Computed values

Formula; Case; Method; Remark; E_HOMO − E_HOMO(polar Pca2_1 film), anion-aligned [eV]; Lowest unoccupied level relative to that of the polar Pca21 film, aligned at the anions [eV]
monoclinic (P21/c) HfO2 with Y on 6.25% of the cation sites and compensating vacancies on 1.56% of the O sites; clamped to the polar phase's (001) plane at -3% biaxial strain, in its own lowest orientation, one quasi-random Hf30Y2O63 cell; HSE06 on r2SCAN+rVV10 geometries; not checked against measurements; -0.14; 0.07